We ran r2SCAN on Cu$_{2}$Ga$_{2}$SSe$_{3}$ [I4/mmm] (remark: doubtful: the cell and its end members may not have kept one structure) and found that its enthalpy of mixing ΔH$_{mix}$ from the P4/mmm end members CuGaSe$_{2}$ and CuGaS$_{2}$ is 4.333 meV atom⁻¹.